Formula; Symmetry; Functional; Remark; Highest optical phonon frequency at Γ [cm^-1]
MgNi3O4; Pm-3m; r2SCAN+U; without LO-TO splitting; 506